DFT results

methylated amorphous SiO2 (a model of SiOCH), with 2.8 Si-CH3 and 1.4 OH per nm², reaction CF3COOH → C2HO2F3(CH3)* (in which the surface's Si-C bond parts, with what it took from the surface in brackets), 1.45 nm² cell, gas at 10 Pa; transition-state theory on rev-vdW-DF2//r²SCAN+rVV10 (remark: this method missed its lab check on sticking probabilities; one patch of a glass that a learned potential made; the slab may have a lower form; with estimated vibrations); log10 of the surface reaction rate constant relative to the adsorbed state, k in s⁻¹, T = 250 °C -13.9